First-principles data

trigonal ZrSnSe₄ in P3̄m1, substitutional Bi on the Sn site (Bi(Sn)), 1 out of 4 by LAK (remark: doubtful: it includes the strain energy of another functional's geometry) → ΔE_sub 1.16 eV
BiSbS2I2 in Pmc21, Pb substituting for Bi, 1 in 4 by PBE+D3(BJ) → ΔE_sub 0.58 eV
orthorhombic SnO₂ in Cmmm, substitutional Sb on the Sn site (Sb(Sn)) (site 2 of 2), +1% biaxial strain in the (110) plane, 1/8 doping by SCAN (remark: doubtful: it includes the strain energy of another functional's geometry) → ΔE_sub 1.58 eV
Al₂InGaTeSe₃, substitutional Sn on the Al site (Sn(Al)) (next to 1 Ga and 3 Se) in a sheet, 1 out of 8 by PBEsol+D3(BJ) (remark: doubtful: it includes the strain energy of another functional's geometry) → ΔE_sub 1.47 eV